Computed values

the gas-phase protolysis SiH2Cl2 + CH3CH(CH3)OH → SiH2ClOCH(CH3)2 + HCl by ωB97M-V//ωB97X-D3(BJ) -> quantum tunnelling correction factor at 100 °C from the Eckart model for the highest transition state 1, quantum tunnelling correction factor at 200 °C from the Eckart model for the highest transition state 1, quantum tunnelling correction factor at 300 °C from the Eckart model for the highest transition state 1, quantum tunnelling correction factor at 400 °C from the Eckart model for the highest transition state 1